Simulation summary

Crystal	Case	Functional	Remark	Net Mo growth per cycle (100 °C) [atoms/nm²]
thermal atomic layer deposition of Mo on Mo(110) from MoOCl<sub>3</sub> and (CH<sub>3</sub>)<sub>3</sub>CNH<sub>2</sub>, with MoOCl<sub>3</sub> dosed first	doses: 10 Pa for 2 s then 100 Pa for 10 s, with 5 s purges	a mean-field microkinetic model on r2SCAN+rVV10//rev-vdW-DF2 (worse than guessing on published processes)	this model missed its lab check; saturation is unsure, as dense layers rebuild the surface; no growth of Mo; that may be false, as this functional puts deposition too far uphill; not yet steady	0.00